Formula & Symmetry & Method & Result & expt. \\
\hline
MnCrS2 & C2/m & r2SCAN & calculated minimum vertical gap between the valence and conduction bands 0.57 eV & - \\
tetragonal SrCaPb & P4/nmm & HSE06 & calculated minimum vertical gap between the valence and conduction bands 1.06 eV & - \\
hexagonal Cd3SbTeSe3I & P6_3mc & HSE06 & calculated minimum vertical gap between the valence and conduction bands 2.66 eV & - \\
rhombohedral KSrCl3 & R-3 & HSE06 & calculated minimum vertical gap between the valence and conduction bands 6.73 eV & - \\
monoclinic LuSbO4 & P2_1/c & PBE & calculated minimum vertical gap between the valence and conduction bands 1.86 eV & - \\
monoclinic Li6Mn3Sn5O16 & P2/m & r2SCAN+U & calculated minimum vertical gap between the valence and conduction bands 1.30 eV & - \\
SnCl2 & P63/m & HSE06 & calculated minimum vertical gap between the valence and conduction bands 3.65 eV & SnCl2 (Pnma): band gap = 3.9 eV \\
tetragonal KCuTe & P4/nmm & r2SCAN & calculated minimum vertical gap between the valence and conduction bands 1.02 eV & - \\
Th2Se3S & Pmc21 & HSE06 & calculated minimum vertical gap between the valence and conduction bands 1.16 eV & - \\
K2Li2TiS4 & P42/mcm & HSEsol & calculated minimum vertical gap between the valence and conduction bands 3.23 eV; density ρ 2.11 g/cm³; energy relative to competing phases 4 meV per atom & - \\
monoclinic EuB2O2S2 & C2/c & r2SCAN & calculated minimum vertical gap between the valence and conduction bands 0.50 eV & - \\
tetragonal BaHg2F6 & I4/mmm & HSE06 & calculated minimum vertical gap between the valence and conduction bands 3.77 eV & - \\